First-principles data

DD-PBE0 on HSE06 geometries gives a Fe substitutional on Si in α-quartz silicon(IV) oxide (charge 0, spin 2, about C2 symmetry, nucleus: O with 2 Si at 1.61 Å, 3.97 Å from the atom with the most spin, mean of 2 alike) an isotropic hyperfine interaction with the oxygen-17 nucleus of -0.35 MHz, a ¹⁷O anisotropic hfi parameter (A∥ − a)/2 of -0.21 MHz, a ¹⁷O quadrupolar coupling constant CQ of -5.44 MHz and a spin density integrated over the atom's Voronoi cell of 0.000 electrons. r2SCAN gives an O atom (bonded to 3 In; 3.56 Å from the defect) at an O vacancy (charge +2; the missing O was bonded to 1 In, 1 Ga and 2 Zn; nearest metals In at 2.3 Å, Zn at 2.4 Å, Zn at 2.5 Å, Ga at 2.8 Å and Zn at 3.4 Å) in low-density amorphous InGaZnO₄ (5.24 g/cm³) (remark: such values missed their lab check; a learned potential made the glass) a nuclear quadrupole coupling constant C_Q of ¹⁷O of 6.64 MHz and a quadrupolar asymmetry parameter ηQ of 0.14. r2SCAN on HSE06 geometries predicts that Al on Si's site next to S on Si's site in diamond cubic Si [Fd-3m] (charge 0, spin 1/2, about Cs symmetry, nucleus: Al with 3 Si at 2.41 to 2.42 Å and 1 S at 2.43 Å, part of the defect, 4.07 Å from the atom with the most spin) (remark: the isotropic part lacks core polarization) has an isotropic component of the aluminum-27 hyperfine interaction of 2.50 MHz and a b(²⁷Al) = (A∥ − A_iso)/2 of 1.02 MHz. r2SCAN gives the γ-line for a rigid shift of 1/3[-12-10] on the (10-10) plane of elemental ruthenium [P6₃/mmc] (εzz = +3% (z ∥ plane normal), enthalpy at the corresponding fixed σzz) (remark: not checked against measurements) a γus (normal relaxation only) of 891 mJ/m², a fraction of the full slip at which the generalized stacking fault energy peaks, relaxed only along the normal of 0.38 and an ideal shear strength (atoms relaxed only normal to the slip plane) of 14.13 GPa. r2SCAN predicts that decohesion between adjacent (010) planes in hafnium(IV) oxide [P2₁/c] (monoclinic baddeleyite phase, a < b < c, β = 100°, cleaved between atomic layers 0.08 Å apart, both surfaces O-terminated) (remark: on a k-mesh that may miss the band edges) has a theoretical bandgap after rigid cleavage with the two halves far apart of 2.44 eV. a collision-limit estimate on r2SCAN-D4//PBE0-D3(BJ) predicts that the gas-phase reaction Si(SiH3)F3 → Si(SiH3)F2 + F (remark: not checked against measurements) has a common logarithm of an upper bound on the high-pressure-limit rate constant in s⁻¹ at 200 °C of -53.4, a common logarithm of an upper bound on the high-pressure-limit rate constant in s⁻¹ at 300 °C of -40.9 and a common logarithm of an upper bound on the high-pressure-limit rate constant in s⁻¹ at 400 °C of -32.2. harmonic transition-state theory on RPBE//rev-vdW-DF2 gives the reaction Ni(iPr-amd)* → Ni(CH3CH(CH3)NC(CH3)NC(CH3)CH3)* + H* on Ni-terminated δ-Ni2Si(100) (axes b < a < c) (iPr-amd: N,N'-diisopropylacetamidinate) a base-10 logarithm of the forward reaction rate constant in s⁻¹ at 200 °C of 12.5, a base-10 logarithm of the forward reaction rate constant in s⁻¹ at 300 °C of 12.8, a base-10 logarithm of the forward reaction rate constant in s⁻¹ at 400 °C of 13.0 and a log10 of the reverse rate coefficient in s⁻¹ per surface site at 300 °C, for unit coverages of the reacting species of 8.8. optB88-vdW//rev-vdW-DF2 predicts that the reaction Co(CH2CHCH2)(CO)* → Co(CO)* + CH2CHCH2* on Co/Si-terminated CoSi2(110) (remark: this method puts whole depositions too far uphill) has a ΔE_rxn (species adsorbed separately) of -1.18 eV.